Simulation summary

| Crystal | System | Theory | Remark | Frozen-atom removal energy (to take neutral SiCl3 far away with every atom frozen) [eV] |
|---|---|---|---|---|
| Si(100)-(2×1), with one H on each dimer atom, then modified (added HCl: 3.4 per nm²) | recoil ejection of SiCl3 from the surface, kick along the outward normal to the group SiCl3 as a whole, which has 1 Si-Si bond to the surface and whose Si lies 1.19 Å below the highest atom, 1.18 nm² cell at 0 K | RPBE on r2SCAN geometries | the same calculation in r2SCAN missed its lab check on differences between elements' cohesive energies | 2.37 |